DFT results

With RS-DDH, we obtain for Pb₃SnO₆ (R3̄) (-1% uniaxial deformation along [112̄0]) a calculated smallest direct gap of 2.581 eV.
With HSE06 hybrid DFT, we obtain for Sc₄BiTe₄ (C2/m) a volume of 28.1 Å³ per atom.